DFT results

BiNbSe (space group C2/m) by DFT-r2SCAN -> avg. Bader vol. (Bi) 31.5 Å³, avg. Bader vol. (Nb) 15.7 Å³, avg. Bader vol. (Se) 25.0 Å³